wurtzite Al₀.₆₇Sc₀.₃₃N (0001) film sandwiched between short-circuited SrO-terminated SrRuO₃(001) electrodes, 8 cation planes thick, ordered alloy with zigzag chains of the rarer cation, cubic perovskite SrRuO3 strained to fit the film, abrupt single-domain model, polarity named as it started, at the interface that the polarization points toward / r²SCAN+rVV10 (remark: not checked against measurements; the electrode is strained by up to 6.2%; the film didn't stay uniform, so its phase and any polarization are only the starting ones; an electrode reconstructed) / surface density of contacts between the film's N and the electrode's Sr 6.0 per nm² / min. contact length (film N to electrode Sr) 2.88 angstrom / mean interfacial bond length between film N and electrode Sr 3.08 angstrom / surface density of contacts between the film's Al and the electrode's Sr 12.1 per nm² / min. contact length (film Al to electrode Sr) 3.10 angstrom / mean interfacial bond length between film Al and electrode Sr 3.36 angstrom